DFT results

## Pt1 S3 Y8 (P63mc, No. 186)
r²SCAN+rVV10 results
total spin magnetization with SOC: 0.33 μB per formula unit

## F6 Zn1 (P-1, No. 2)
r²SCAN+rVV10 results
formation energy from the elements: -1.05 eV/atom

## Br6 Li1 Sc2 (C2/c, No. 15)
r²SCAN+rVV10 results
n(Sc 3d) per atom summed over filled states: 1.7
n(Br 4p) per atom summed over filled states: 5.5
Br 4p-band center vs. VBM (occupied states): -4.56 eV

## Ni1 Pt1 Y1 (Imma, No. 74)
r²SCAN results
Bader volume averaged over Y sites: 14.4 Å3
Bader volume averaged over Ni sites: 14.3 Å3
Bader volume averaged over Pt sites: 21.9 Å3

## Ta1 Ti2 W1 (Imma, No. 74)
r²SCAN results
Ti 3d projected DOS at the Fermi level (states/eV per Ti atom): 1.30
Ta 5d projected DOS at the Fermi level (states/eV per Ta atom): 1.02
W 5d projected DOS at the Fermi level (states/eV per W atom): 0.72

## Mg1 Mn5 Se6 (C2/m, No. 12)
r²SCAN results
effective hole mass 12° away from the [101] direction: 0.41 mₑ
effective hole mass 12° away from the [10−1] direction: 0.46 mₑ
effective hole mass parallel to b: 0.68 mₑ

## PrRuGe (P4/nmm)
r²SCAN results
n(Pr 5d) per atom summed over filled states: 2.2
occupied Pr 5d band centre relative to EF: -2.01 eV
n(Ru 4d) per atom summed over filled states: 7.4
occupied Ru 4d band centre relative to EF: -2.25 eV
n(Ge 4s) per atom summed over filled states: 1.3
occupied Ge 4s band centre relative to EF: -9.04 eV

## Ca1 Ge3 Pt4 Sr2 (P-4m2, No. 115)
r²SCAN results
absolute value of the nuclear quadrupole coupling constant of calcium: 2.68 MHz
highest Ca NQR frequency: 0.575 MHz